Relaxed structures from a DFT study of Al on In's site near the interface of amorphous Al2O3 on amorphous In3GaZn2O8

They can include metastable forms and reference structures, such as a clean host or a free molecule. Learned potentials proposed many of the starting structures, and made any amorphous part.

A periodic cell (Al105Ga20In59O316Zn40), relaxed in HSE06:
540
Lattice="11 11 0 -11 11 0 0 0 26.1985" pbc="T T T"
O -3.462 9.473 0.248
O 7.544 9.457 0.239
O 0.33 10.069 0.208
O 0.334 21.05 0.2
In -2.757 3.522 0.396
In -2.748 14.519 0.398
O -5.465 7.189 0.618
O 5.53 7.179 0.607
In 2.584 3.741 0.663
In 2.589 14.749 0.657
Zn -4.077 11.231 0.805
Zn 6.93 11.218 0.788
Zn -7.39 11.33 0.773
Zn 3.589 11.336 0.76
O -1.76 5.165 1.036
Ga -5.256 5.306 1.049
O -1.745 16.158 1.03
Ga -5.256 16.297 1.045
In 3.46 7.462 1.087
O 1.307 7.712 1.131
In -1.621 9.095 1.087
O -5 14.193 1.14
O 5.992 14.187 1.129
In 3.467 18.462 1.105
O 1.313 18.703 1.137
In -1.613 20.074 1.074
O 3.873 5.215 1.416
In 0.096 6.009 1.415
O 3.874 16.219 1.422
In 0.115 16.994 1.419
Zn 0.058 2.392 1.614
Zn 0.063 13.412 1.616
O -1.816 2.248 1.701
O 3.266 9.672 1.741
O -1.81 13.257 1.721
O -7.726 9.665 1.754
O -7.693 13.022 1.926
O 3.297 13.026 1.916
Zn -9.666 9.704 1.953
Zn 1.33 9.71 1.956
O 1.053 3.948 2.275
O 1.058 14.975 2.275
O -1.549 7.489 2.404
O -5.135 11.129 2.439
O 5.868 11.116 2.418
O -1.512 18.472 2.4
O -2.14 10.494 2.598
O 8.872 10.477 2.579
O -10.131 11.772 2.577
O 0.868 11.798 2.588
Zn -2.538 5.721 2.735
O -4.452 16.667 2.744
Zn -2.51 16.708 2.736
O -4.479 5.663 2.764
In -5.633 13.13 2.779
In 5.368 13.112 2.762
O 3.9 7.259 3.141
O -7.082 7.256 3.163
Zn 4.114 5.171 3.421
Zn 4.142 16.151 3.431
Zn -2.122 2.69 3.535
Ga -0.666 11.085 3.513
Ga 10.333 11.062 3.517
Ga -8.648 12.518 3.481
Ga 2.359 12.535 3.49
O 0.557 6.483 3.596
In -6.742 9.429 3.593
O 0.25 9.433 3.639
In 4.256 9.429 3.576
Zn -2.115 13.695 3.558
O 0.594 17.486 3.621
O 0.267 20.422 3.653
O -1.57 4.476 4.027
O 7.166 12.942 3.952
O -3.837 12.957 3.964
O -1.542 15.478 4.044
Ga -0.808 7.72 4.112
In 7.259 10.687 4.146
Ga -0.774 18.718 4.11
O -4.868 8.93 4.22
O 6.135 8.92 4.187
In -3.736 10.695 4.176
O -6.262 14.511 4.186
O 4.741 14.475 4.171
In 0.64 4.415 4.308
Zn 2.3 7.088 4.283
O -7.477 11.326 4.304
O 3.533 11.334 4.291
In 0.664 15.424 4.324
Zn 2.336 18.076 4.323
O -0.962 1.463 4.616
In -4.575 6.898 4.607
In 6.443 6.891 4.568
O -0.975 12.456 4.644
O 2.653 5.253 4.827
O 1.771 2.558 4.887
O 1.772 13.566 4.906
O 2.69 16.241 4.859
O -2.468 7.127 5.003
O -2.446 18.126 4.987
O 2.92 8.688 5.217
O -8.059 8.681 5.256
Zn 1.165 9.478 5.402
Zn 1.186 20.471 5.418
O -2.19 10.162 5.637
O 8.823 10.161 5.582
In -4.686 13.882 5.627
In 6.298 13.868 5.614
O -4.159 4.982 5.694
O -4.12 15.99 5.68
O -0.171 8.078 5.884
O -0.164 19.082 5.906
O -4.634 11.496 6.021
O 6.349 11.481 5.993
In -2.052 4.955 6.062
Zn -6.657 11.495 6.054
Zn 4.329 11.489 6.051
In -2.024 15.958 6.085
In 3.112 3.863 6.206
O 5.149 6.911 6.222
O 0.098 4.842 6.28
O -5.837 6.927 6.297
In 3.094 14.873 6.278
O 0.126 15.861 6.302
Zn 1.153 1.574 6.529
In -1.856 12.034 6.528
In 9.139 12.037 6.484
Zn 1.147 12.584 6.548
O -6.481 13.381 6.609
O 4.507 13.377 6.625
O -2.911 2.928 6.766
O -2.899 13.944 6.782
In -2.12 19.383 6.801
In -2.12 8.389 6.858
O -9.868 10.64 6.904
O 1.149 10.649 6.891
Zn 0.357 6.558 7.061
In 3.875 8.224 7.088
In -7.111 8.252 7.143
Zn 0.368 17.571 7.099
Zn -5.157 5.443 7.333
Zn -5.143 16.469 7.293
O -0.417 2.035 7.481
O -0.422 13.091 7.481
O -1.675 6.385 7.643
O 4.335 10.243 7.594
O -6.673 10.281 7.612
O 2.119 2.81 7.748
O -1.662 17.407 7.673
O 2.119 13.787 7.804
O 1.776 7.74 7.85
O 7.17 8.706 7.905
O 1.762 18.76 7.899
O 4.165 4.7 8.049
O -3.828 8.74 7.99
In 6.444 10.723 7.992
In -4.546 10.757 8.029
O 4.157 15.676 8.111
Ga 0.93 9.448 8.236
Ga 0.904 20.464 8.269
O 8.356 11.525 8.396
O -2.633 11.574 8.469
In -7.003 13.527 8.693
In 4.008 13.469 8.722
O -0.816 9.081 8.751
O -4.203 4.78 8.944
O -5.044 12.725 8.945
In 7.761 13.737 8.868
In -3.237 13.803 8.877
O -4.19 15.866 8.926
O -0.839 20.155 8.879
O 5.95 12.651 8.961
In 0.35 2.988 9.103
In 0.338 13.991 9.14
O 4.388 7.943 9.155
O -6.638 8.021 9.236
Zn -2.389 5.565 9.256
Zn -2.369 16.615 9.318
O -1.583 3.813 9.716
Zn 2.202 7.482 9.801
In 6.545 8.048 9.759
O -1.59 14.848 9.775
Zn 2.241 18.503 9.842
In -4.469 8.133 9.878
O -9.175 9.64 9.863
O 1.844 9.583 9.851
In 3.997 9.993 9.869
In -7.043 10.085 9.861
In 4.755 5.245 10.005
O 3.333 11.944 9.958
O -7.703 12.046 9.972
In 4.79 16.168 10.077
O 6.109 10.057 10.205
O -4.932 10.167 10.196
In 9.266 11.054 10.193
O -0.12 1.278 10.325
Ga -0.907 8.059 10.323
In -1.774 11.159 10.297
O -0.075 12.247 10.295
O 1.766 3.781 10.378
O -2.542 7.18 10.404
O 1.724 14.795 10.441
Ga -0.895 19.067 10.43
O -2.544 18.201 10.506
O 0.457 6.909 10.633
Zn 1.582 11.419 10.639
Zn -9.453 11.451 10.669
O 4.556 14.208 10.743
O -6.426 14.294 10.697
O 0.487 17.931 10.688
Zn 5.931 12.52 10.948
O 7.961 12.648 10.886
Zn -5.094 12.672 10.934
O 3.14 6.317 11.028
O -3.064 12.754 10.956
O -5.035 6.496 11.147
O 5.926 6.546 11.123
O 3.169 17.302 11.059
O -1.218 9.518 11.512
Ga -8.054 13.859 11.561
Ga 2.911 13.872 11.598
O -1.239 20.512 11.608
In 1.349 5.344 11.841
In -1.8 2.956 11.873
In 1.346 16.367 11.907
O -7.317 9.521 12.021
O 3.807 9.459 12.047
In -1.884 14.091 11.973
Zn -3.176 6.401 12.157
In -6.559 7.469 12.297
O -8.901 12.386 12.296
O 2.098 12.363 12.293
Zn -3.331 17.636 12.344
O -0.184 4.003 12.43
In 4.406 7.374 12.36
O -0.218 15.03 12.539
O -3.066 4.535 12.611
O -4.823 8.545 12.736
O 5.467 12.036 12.737
O -5.686 12.214 12.689
O -3.078 15.716 12.737
O 2.874 4.184 12.83
Zn -5.533 10.326 12.784
Zn 5.606 10.13 12.917
O 2.862 15.178 12.875
O 6.133 8.226 13.128
O -0.965 1.45 13.309
Ga -1.114 8.97 13.298
O -0.987 12.431 13.308
Ga -1.179 20.038 13.415
O -2.349 7.596 13.501
Ga 0.852 1.467 13.6
In 2.448 9.444 13.629
Ga 0.836 12.462 13.595
O 0.591 8.404 13.721
In -8.592 9.419 13.662
O -2.512 18.789 13.784
O 0.541 19.393 13.786
O 0.847 5.684 14.003
O 3.25 7.479 14.02
O 3.371 18.52 14.014
O 0.85 16.708 14.056
Al -0.062 4.222 14.154
Ga -5.118 12.983 14.223
Ga 5.922 13.025 14.179
O 5.668 14.85 14.218
Al -3.48 4.206 14.291
O -5.42 14.834 14.265
Al -3.657 15.222 14.307
Al -0.023 15.23 14.268
Zn 3.75 4.43 14.429
O -3.309 13.452 14.422
Zn 3.839 15.442 14.412
O 1.357 10.96 14.536
O 7.716 13.411 14.47
In -3.9 8.541 14.596
O -9.616 10.988 14.557
O 0.941 2.905 14.749
Al 6.989 8.442 14.72
O -4.661 10.502 14.68
O -1.598 9.95 14.815
O 6.5 10.185 14.754
O 0.979 13.875 14.759
Al 0.749 7.108 14.933
O 9.539 10.071 14.91
O -1.571 4.489 15.035
Al 0.717 18.116 15.016
In -1.851 12.11 15.212
In 9.181 12.13 15.237
O -1.434 15.454 15.325
O -3.734 5.69 15.354
O -3.726 16.62 15.441
O -7.954 9.38 15.727
O 3.074 9.383 15.696
O -0.812 7.266 15.836
Al 3.601 7.628 15.844
O 4.03 5.79 15.923
Al -2.038 5.972 15.939
Al -7.374 7.637 15.861
O -5.384 7.686 15.946
O 5.665 7.679 15.879
O 5.301 12.496 15.891
O 4.056 16.775 15.911
O -0.808 18.282 15.944
O -5.749 12.58 15.96
Al -2.054 17.008 16.038
O 1.885 6.889 16.24
Al 1.83 10.524 16.24
O 1.927 17.881 16.245
O 3.006 3.549 16.287
Al -1.244 8.971 16.288
Al -9.181 10.542 16.268
Al 6.221 10.994 16.274
Al -4.847 11.074 16.317
O 3.067 14.516 16.273
Al -1.268 20.005 16.318
Al -5.233 5.857 16.397
Al 5.739 5.871 16.425
Al 1.218 2.66 16.514
O 8 8.474 16.47
Al 1.257 13.635 16.532
O -2.936 8.492 16.615
O -0.603 2.097 16.708
Al 2.349 5.212 16.724
O -0.587 13.065 16.69
Al 2.412 16.189 16.708
O -3.162 11.432 16.776
O 7.862 11.411 16.81
O 0.291 9.724 16.91
O 2.094 12.131 16.857
O -8.95 12.163 16.888
Al 4.591 13.823 16.924
O 0.293 20.736 16.949
Al -6.466 13.885 16.972
O 0.715 15.333 17.025
O 0.647 4.336 17.052
O 5.757 15.165 17.198
Al -1.211 14.659 17.255
O -5.293 15.204 17.259
Al -1.216 3.61 17.414
O 5.502 9.838 17.393
O -5.504 9.855 17.4
O -2.111 5.184 17.528
Al -4.474 8.28 17.489
Al 6.534 8.282 17.471
O -2.112 16.237 17.645
O 3.85 7.758 17.846
O -2.952 13.931 17.759
O 8.053 13.906 17.843
O -7.15 7.767 17.868
O -4.39 6.412 17.964
O -4.406 17.448 17.964
Al -3.732 4.475 18.111
Al -3.741 15.475 18.116
O -8.408 10.288 18.222
O 2.592 10.258 18.206
Al -6.923 9.42 18.341
Al 4.088 9.411 18.334
Al -3.078 12.285 18.32
Al 7.921 12.251 18.355
O 4.234 13.015 18.428
O 2.536 5.323 18.47
O -6.81 13.057 18.464
O 2.568 16.315 18.46
Al 0.828 9.638 18.65
Al 2.56 12.135 18.689
Al -8.465 12.156 18.721
Al 0.834 20.649 18.674
O 1.424 2.602 18.818
O 1.451 13.585 18.751
Al 2.698 6.988 18.95
Al 2.692 17.982 18.945
Al 1.097 15.392 19.049
Al 1.091 4.398 19.104
O -4.53 11.662 19.142
O -0.775 14.532 19.104
O -0.799 3.527 19.201
O 1.317 8.025 19.16
O -4.201 8.56 19.242
O 6.836 8.579 19.226
O 6.478 11.628 19.17
O 1.325 19.037 19.172
O -0.856 9.124 19.257
O -1.677 11.927 19.34
O -0.86 20.126 19.262
O 9.331 11.918 19.375
O 0.055 16.795 19.432
O 0.025 5.787 19.456
O 0.779 11.23 19.525
Al -0.113 12.888 19.473
Al -0.114 1.881 19.55
O -10.217 11.234 19.569
Al -3.806 6.833 19.694
Al -3.799 17.844 19.691
O -3.514 4.782 19.868
Al -0.352 7.475 19.907
O -3.536 15.777 19.866
Al -1.569 16.074 19.87
Al -0.346 18.472 19.899
Al -1.58 5.078 19.962
O -2.093 6.845 20.032
Al -5.93 12.588 19.967
Al 5.079 12.573 19.96
O -2.085 17.842 20.012
O -6.486 9.405 20.132
O 4.522 9.393 20.125
Al -1.532 10.397 20.236
Al -4.639 10.034 20.269
Al 6.373 10.027 20.276
Al 9.476 10.385 20.263
O -7.662 11.927 20.408
O 3.347 11.915 20.382
O 3.415 6.817 20.549
O 3.416 17.816 20.545
O 1.816 4.349 20.915
O -5.086 6.428 20.878
O 5.916 6.439 20.871
O 1.824 15.334 20.883
O -3.043 10.247 21.038
O -5.108 13.878 20.973
O 5.899 13.873 20.966
O 7.963 10.246 21.061
O 0.438 12.934 21.223
O 0.434 1.93 21.287
Al -6.195 7.808 21.29
Al 4.807 7.809 21.291
Al -4.875 15.679 21.314
Al 6.114 15.675 21.328
Al 0.937 11.223 21.427
O -5.439 11.411 21.366
O 5.554 11.405 21.378
O 2.064 9.861 21.536
Al -7.217 10.529 21.471
Al 3.781 10.522 21.464
Al -10.055 11.215 21.471
O -1.183 4.669 21.638
Al 2.923 5.537 21.65
O 0.131 7.467 21.621
O -8.928 9.854 21.554
O -1.186 15.668 21.575
Al 2.92 16.523 21.626
O 0.125 18.469 21.614
O -0.605 10.441 21.713
O 10.402 10.43 21.739
O 6.146 8.835 21.949
O -4.858 8.837 21.951
Al 1.354 3.13 22.1
Al 1.345 14.124 22.067
O 4.336 4.61 22.218
O 4.338 15.606 22.21
Al -4.506 12.721 22.301
Al 6.49 12.716 22.301
Al 1.676 8.191 22.384
Al 1.679 19.175 22.381
Al 0.085 5.791 22.524
Al 0.073 16.781 22.476
O -7.401 8.279 22.586
O 3.6 8.299 22.579
Al -3.468 9.619 22.629
Al 7.531 9.611 22.643
O -2.847 13.328 22.684
O 8.148 13.322 22.696
O -3.844 4.879 22.839
O 1.859 6.34 22.804
O -3.841 15.882 22.826
O 1.848 17.317 22.779
Al -2.198 4.132 22.987
O -8.263 13.442 23.022
O 2.731 13.446 23.004
Al -2.183 15.151 22.956
O 0.613 4.077 23.341
O -7.032 10.946 23.28
O 3.955 10.945 23.275
O 0.588 15.059 23.31
O -2.052 8.934 23.447
Al -0.577 10.03 23.407
O -9.997 11.433 23.437
O 0.986 11.448 23.408
Al -0.58 21.003 23.427
O -3.999 11.111 23.544
Al -6.876 14.423 23.519
Al 4.117 14.422 23.512
O -2.057 19.917 23.458
O 7.001 11.106 23.555
O -5.435 13.408 23.688
O 5.559 13.405 23.684
O -1.238 16.902 23.714
O -1.224 5.923 23.755
O 0.713 8.839 23.854
Al -8.365 11.876 23.88
Al 2.618 11.879 23.858
O 0.716 19.816 23.855
O -6.031 6.447 24.105
O 4.971 6.456 24.09
Al -4.481 5.783 24.244
Al -6.896 7.914 24.215
Al 4.1 7.919 24.208
Al -4.486 16.771 24.233
Al -5.606 10.817 24.332
Al 5.382 10.815 24.326
Al 8.531 12.525 24.256
Al -2.459 12.551 24.25
Al -1.796 7.418 24.399
Al -1.796 18.39 24.393
O -1.191 11.341 24.549
O -1.672 3.374 24.605
O 9.81 11.328 24.555
O -1.675 14.38 24.593
O -3.488 7.148 24.828
O -5.657 9.116 24.809
O 5.345 9.113 24.802
O -3.486 18.126 24.831
Al 0.065 3.825 24.972
Al 0.065 14.825 24.954
Al 0.519 0.585 25.349
O 2.775 8.056 25.343
Al 0.507 11.596 25.346
O -7.008 14.39 25.305
O 3.991 14.39 25.298
O 2.781 19.045 25.352
O 2.325 11.608 25.532
O -4.411 4.652 25.601
Al 0.973 8.421 25.617
O -8.662 11.602 25.553
O -3.551 12.801 25.64
O 7.44 12.794 25.639
Al -5.327 13.587 25.589
Al 5.662 13.573 25.587
O -4.425 15.632 25.587
Al 0.98 19.4 25.617
O -0.786 7.798 25.784
Al -4.498 8.228 25.816
Al 6.502 8.216 25.807
O -5.822 11.764 25.824
O 5.166 11.759 25.819
O -0.778 18.77 25.774
O 0.436 2.302 25.851
O 0.426 13.309 25.852
O 1.008 4.916 25.988
O 1.015 15.913 25.968
